α-cristobalite SiO2(101) with 4.9 single silanols per nm², Sb atom (in C4H11N2Sb; bonded to 2 N, and to O of the surface) of the adsorbed product of the step O-Sb(NMe2)2* + H → O-Sb(NMe2)(NMeCH2)* + H2 (earlier: Sb(NMe2)3 binds at O-H and loses NMe2 as HNMe2), coverage 0.61 per nm² | r²SCAN ΔSCF on r²SCAN+rVV10 geometries (remark: not checked against measurements; the product may have lower forms; less sure, as electrons probably drifted into a level that the hole pulls down) | core-level Sb 3d5/2 binding-energy shift (relative to Sb bonded to 3 N in gaseous Sb(NMe2)3) 0.93 eV | final-state (screening) part of the Sb 3d5/2 shift (relative to Sb bonded to 3 N in gaseous Sb(NMe2)3) -0.64 eV